Computed values

Q: What does DFT-r2SCAN give for alpha-Ti?
A: The energy of formation is 0.02 eV/atom.